Computed values

At the HSE06 level, orthorhombic BeSiN2 (Pna21) shows a computed direct band gap of 6.66 eV.

At the PBE0 level, BaSr$_{2}$O$_{3}$ (P$\bar{3}$m1) shows a computed direct band gap of 4.90 eV, a density ρ of 5.42 g cm⁻³ and a ΔE vs. competing phases of 20 meV per atom.

At the HSE06 level, In$_{2}$AlSb$_{3}$ (I$\bar{4}$m2) shows a computed direct band gap of 0.94 eV.

According to HSE06, CaZn$_{2}$F$_{6}$ (C2/m) has a computed direct band gap of 7.40 eV.

At the HSE06 level, BaCu$_{2}$SiS$_{4}$ (I222) shows a computed direct band gap of 2.07 eV.

At the HSE06 level, wurtzite-derived Zn$_{3}$MoN$_{4}$ shows a computed direct band gap of 3.68 eV, a computed band gap in the presence of spin-orbit coupling of 3.39 eV, a density ρ of 5.93 g cm⁻³ and a ΔE vs. competing phases of -69 meV per atom.

At the HSE06 level, BeHgSi$_{2}$Sb$_{4}$ (I$\bar{4}$) shows a computed direct band gap of 1.10 eV.

At the HSE06 level, Sb$_{3}$AsTe$_{6}$ (P2$_{1}$/m) shows a computed direct band gap of 0.47 eV.